Q: What does DFT-r2SCAN give for amorphous Zr-Sr-O (cation ratio Zr:Sr = 82:18) (remark: a learned potential made the glass)?
A: The static dielectric constant ε0 is 22.1.

Task: estimate the DFT-r2SCAN result for amorphous indium tin magnesium oxide (In₀.₅₁Sn₀.₃₅Mg₀.₁₄O₁.₆₀₅) (remark: a learned potential made the glass).
Answer: static dielectric constant ε0 15.1

Q: What does DFT-r2SCAN give for amorphous niobium hafnium oxide (Nb₀.₇₅Hf₀.₂₅O₂.₃₇₅) (remark: a learned potential made the glass)?
A: The static dielectric constant ε0 is 18.8.

Q: What does DFT-r2SCAN give for amorphous aluminum lanthanum hafnium oxide (Al₀.₆₃La₀.₂Hf₀.₁₇O₁.₅₈₅) (remark: a learned potential made the glass)?
A: The static dielectric constant ε0 is 13.8.

Task: estimate the DFT-r2SCAN result for amorphous Al83Hf17 oxynitride with 43% N (remark: a learned potential made the glass).
Answer: static dielectric constant ε0 11.4

Task: estimate the DFT-r2SCAN result for amorphous aluminum hafnium lanthanum oxide (Al₀.₄Hf₀.₃₈La₀.₂₂O₁.₆₉) (remark: a learned potential made the glass).
Answer: static dielectric constant ε0 17.6

Q: What does DFT-r2SCAN give for amorphous Zr₂₇.₁Lu₁₃.₄O₂₉.₇N₂₉.₇ (remark: a learned potential made the glass)?
A: The static dielectric constant ε0 is 22.8.

Q: What does DFT-r2SCAN give for amorphous aluminum yttrium zirconium oxide (Al₀.₅₉Y₀.₂₈Zr₀.₁₃O₁.₅₆₅) (remark: a learned potential made the glass)?
A: The static dielectric constant ε0 is 13.0.

Q: What does DFT-r2SCAN give for amorphous Hf87Y13 oxide (remark: a learned potential made the glass)?
A: The static dielectric constant ε0 is 19.8.

Task: estimate the DFT-r2SCAN result for amorphous hafnium silicon zirconium tantalum oxide (Hf₀.₃₈Si₀.₂₈Zr₀.₂₆Ta₀.₀₈O₂.₀₄) (remark: a learned potential made the glass).
Answer: static dielectric constant ε0 13.4

Q: What does DFT-r2SCAN give for amorphous aluminum hafnium oxide (Al₀.₆₇Hf₀.₃₃O₁.₆₆₅) (remark: a learned potential made the glass)?
A: The static dielectric constant ε0 is 11.9.

Task: estimate the DFT-r2SCAN result for amorphous Sb34Ge6Se60 (remark: a learned potential made the glass).
Answer: static dielectric constant ε0 23.0

Q: What does DFT-r2SCAN give for amorphous Ge25As14Se43Te18 (remark: a learned potential made the glass)?
A: The static dielectric constant ε0 is 12.5.

Q: What does DFT-r2SCAN give for amorphous Hf₃₅.₄Al₂.₇O₃₆.₆N₂₅.₄ (remark: a learned potential made the glass)?
A: The static dielectric constant ε0 is 23.3.

Q: What does DFT-r2SCAN give for amorphous niobium titanium oxide (Nb₀.₆₁Ti₀.₃₉O₂.₃₀₅) (remark: a learned potential made the glass)?
A: The static dielectric constant ε0 is 26.8.

Q: What does DFT-r2SCAN give for amorphous La39Sc39Hf22 oxide (remark: a learned potential made the glass)?
A: The static dielectric constant ε0 is 21.9.